Calculated properties

Al3Ac2Si (space group Pmm2) | DFT (r2SCAN) | calculated bandgap energy: 0.00 eV
CoFe5 (space group Cmmm) | DFT (r2SCAN) | mean atomic volume: 11.6 Å³ per atom
ZnNiSc (space group Pnma) | DFT (r2SCAN) | calculated bandgap energy: 0.00 eV
Ca6Se5 (space group C2/m) | r2SCAN+rVV10 | average volume of calcium atoms by Bader partitioning: 15.5 Å^3 | average volume of selenium atoms by Bader partitioning: 38.4 Å^3
GaAuCu2 (space group I-4m2) | DFT (r2SCAN) | D(EF) with spin-orbit interaction: 0.31 per eV per atom
strontium monofluoride (space group Fddd) | DFT (r2SCAN) | E_f: -3.10 eV per atom
PbHfO3 (space group Pbam) | DFT (r2SCAN) | dE_g/dP: -36.7 meV/GPa | calculated band gap volume deformation potential: 4.86 eV | calculated direct band gap deformation potential ∂Eg,dir/∂ln V: 4.86 eV | bulk modulus: 133 GPa [expt.: bulk modulus = 142 GPa (orthorhombic perovskite)]
Sc3RbF10 (space group Pmma) | DFT (r2SCAN) | average Bader charge of Rb: 0.93 e | average Bader charge of Sc: 2.28 e | average Bader charge of F: -0.78 e